compound; case; functional; remark; mean anion displacement relative to the cations [Å]; average effective charge carried by an anion during switching [e]
wurtzite Al0.75Sc0.25N with Hf on 6.25% of the cation sites and compensating vacancies on 2.08% of the cation sites; (0001) film at +1% biaxial strain, one quasi-random Al32Sc12Hf3N48 cell, uniform polarization reversal through the layered hexagonal structure; r²SCAN+rVV10; -; 0.889; -3.06
HfO2 (polar orthorhombic, No. 29) doped with Al and V on 6.25% and 6.25% of the cation sites respectively; stress-free, one quasi-random Hf28Al2V2O64 cell, uniform polarization reversal through the tetragonal structure; r²SCAN+rVV10; the tetragonal structure is distorted; 0.376; -1.91
wurtzite AlN co-doped with Mg (8.33% of cation sites) and Si (8.33% of cation sites); (0001) film at +1% biaxial strain, one quasi-random Al40Mg4Si4N48 cell, uniform polarization reversal through the layered hexagonal structure; r²SCAN+rVV10; -; 1.144; -3.01
polar orthorhombic (Pca21) ZrO2; (011) film at -3% biaxial strain, uniform polarization reversal through the tetragonal structure; r²SCAN+rVV10; -; 0.609; -2.01
polar orthorhombic (Pca21) ZrO2 with Ti on 12.5% of the cation sites; (001) film at -2% biaxial strain, one quasi-random Zr28Ti4O64 cell, uniform polarization reversal with the polar and spacer layers swapping roles; r²SCAN+rVV10; -; 0.613; -2.05
wurtzite AlN with Zn on 8.33% of the cation sites and Ti on 8.33% of the cation sites; (0001) film at -1% biaxial strain, one quasi-random Al40Zn4Ti4N48 cell, uniform polarization reversal through the layered hexagonal structure; r²SCAN+rVV10; -; 1.200; -2.96
polar orthorhombic (Pca21) Hf0.5Zr0.5O2 with Ti on 12.5% of the cation sites; (111) film at +2% biaxial strain, one quasi-random Hf14Zr14Ti4O64 cell, uniform polarization reversal with oxygen crossing the cation planes, through Pbcm; r²SCAN+rVV10; -; 0.833; -2.05
wurtzite AlN with Mg on 16.7% of the cation sites and Ti on 16.7% of the cation sites; (0001) film at +3% biaxial strain, one quasi-random Al32Mg8Ti8N48 cell, uniform polarization reversal through the layered hexagonal structure; r²SCAN+rVV10; -; 0.945; -3.14
polar orthorhombic (Pca21) Hf0.5Zr0.5O2 with Ce on 12.5% of the cation sites; (001) film at +2% biaxial strain, one quasi-random Hf14Zr14Ce4O64 cell, uniform polarization reversal with the polar and spacer layers swapping roles; r²SCAN+rVV10; -; 0.491; -1.85
polar orthorhombic (Pca21) Hf0.5Zr0.5O2 with Lu on 6.25% of the cation sites and compensating vacancies on 1.56% of the O sites; (111) film at +2% biaxial strain, one quasi-random Hf15Zr15Lu2O63 cell, uniform polarization reversal with the polar and spacer layers swapping roles; r²SCAN+rVV10; -; 0.489; -1.95
polar orthorhombic (Pca21) Hf0.5Zr0.5O2 with Sr on 3.12% of the cation sites and compensating vacancies on 1.56% of the O sites; (001) film at +1% biaxial strain, one quasi-random Zr16Hf15SrO63 cell, uniform polarization reversal with oxygen crossing the cation planes, through Pbcm; r²SCAN+rVV10; -; 0.702; -2.05
wurtzite ZnO with Ca on 41.7% of the cation sites; stress-free, one quasi-random Zn28Ca20O48 cell, uniform polarization reversal through the layered hexagonal structure; r²SCAN+rVV10; -; 0.861; -2.08
wurtzite AlN co-doped with Zn (16.7% of cation sites) and Hf (16.7% of cation sites); (0001) film at -3% biaxial strain, one quasi-random Al32Zn8Hf8N48 cell, uniform polarization reversal through the layered hexagonal structure; r²SCAN+rVV10; -; 1.297; -2.89
Hf0.5Zr0.5O2 (polar orthorhombic, No. 29) doped with Sr and W on 6.25% and 6.25% of the cation sites respectively; stress-free, one quasi-random Hf14Zr14Sr2W2O64 cell, uniform polarization reversal through the tetragonal structure; r²SCAN+rVV10; -; 0.549; -1.97
polar orthorhombic (Pca21) Hf0.5Zr0.5O2 with Y on 12.5% of the cation sites and Mo on 6.25% of the cation sites; stress-free, one quasi-random Hf13Zr13Y4Mo2O64 cell, uniform polarization reversal through the tetragonal structure; r²SCAN+rVV10; the tetragonal structure is distorted; 0.527; -1.95
wurtzite Al0.67Sc0.33N co-doped with Mg (2.08% of cation sites) and Si (2.08% of cation sites); stress-free, one quasi-random Al30Sc16SiMgN48 cell, uniform polarization reversal through the layered hexagonal structure; r²SCAN+rVV10; -; 1.055; -3.02
Hf0.5Zr0.5O2 (polar orthorhombic, No. 29) doped with La and W on 6.25% and 3.12% of the cation sites respectively; stress-free, one quasi-random Zr15Hf14La2WO64 cell, uniform polarization reversal through the tetragonal structure; r²SCAN+rVV10; -; 0.556; -1.96